First-principles data

compound; space group; case; theory; remark; result
bare Co(0001); -; ordered monolayer of the alcohol C18H38O (R-OH → RO* + ½ H2, R = octadecyl), 3.81 molecules per nm², 1 per cell; rev-vdW-DF2; "this kind of calculation missed its lab check; such changes were mostly too negative"; overlayer-induced change in work function ΔW -1.86 eV
wurtzite GaN; -; B_Ga-Mn_Ga pair, lowest-energy configuration for each charge state; HSE06; not checked against measurements; "change in defect formation energy at -1.5% volumetric strain under hydrostatic deformation, charge state 0 -236 meV; change in defect formation energy at +1.5% volumetric strain under hydrostatic deformation, charge state 0 225 meV; E_form(ε_biax = -2%) − E_form(ε_biax = 0), (001) plane, q = 0 -499 meV; E_form(ε_biax = +2%) − E_form(ε_biax = 0), (001) plane, q = 0 356 meV; strain-induced shift in formation energy for the lowest-energy defect orientation, uniaxial stress along [100], -1% strain, q = 0 -106 meV; strain-induced shift in formation energy for the lowest-energy defect orientation, uniaxial stress along [100], +1% strain, q = 0 29 meV"
amorphous Ga-Zn oxide (Ga:Zn = 2:1); -; "Ga atom (bonded to 4 O; to 5 O without the defect; 3.42 Å from the defect) at an O vacancy (charge +2; the missing O was bonded to 2 Ga and 1 Zn; nearest metals Ga at 2.3 Å, Ga at 2.5 Å, Ga at 2.6 Å, Zn at 3.1 Å and Ga at 3.4 Å)"; LAK on r²SCAN geometries; "such values missed their lab check; a learned potential made the glass"; ⁷¹Ga quadrupole coupling constant (C_Q) 13.9 MHz
hydroxylated rutile SnO2(110), with 4.7 terminal OH and 4.7 bridging OH per nm²; -; "C atom (in C2H3O2; bonded to 3 H and C) of the adsorbed product of the step OH* + AcOH → OAc* + H2O, coverage 0.78 per nm²"; PBEsol ΔSCF on r²SCAN+rVV10 geometries; "its lab check passed, but had no case like this; the product may have lower forms"; BE(C 1s) relative to E_vac of the surface prior to adsorption (single-line experimental calibration) 290.15 eV
pristine (0001) facet of α-phase Al2O3; -; "Cl atom (in C2H6ClSi; bonded to Si) of reacted SiMe2Cl2 (split into C2H6ClSi (on O) and Cl (on Al)), surface coverage 0.73 nm⁻²"; HSE06 ΔSCF on r²SCAN+rVV10 geometries; "not checked against measurements; other products may be lower"; core-level Cl 2p3/2 binding-energy shift (relative to Cl bonded to Si in gaseous SiMe2Cl2) -1.56 eV
WC; No. 187; WC prototype, uniaxial deformation normal to the (11-20) plane, zero transverse strain; GGA-PBEsol; -; true stress σ at a tensile strain of 36% 76.3 GPa
C dangling bond with three C back-bonds near the SiO2-on-diamond(111) interface; -; 0.9 Å into the diamond from interface 1; r²SCAN; "one site in one model; shallow levels aren't counted"; "stable charge with the Fermi level at the VBM of diamond 0.00 e; stable charge with the Fermi level at the CBM of diamond -1 e"
bare Ni(111); -; ordered monolayer of the amine C6H7N (R-NH2 → RNH2*, R = phenyl), 3.21 molecules per nm², 1 per cell; optB88-vdW on rev-vdW-DF2 geometries; "this kind of calculation missed its lab check; such changes were mostly too negative; noisy by about 0.05 eV"; overlayer-induced change in work function ΔW -1.99 eV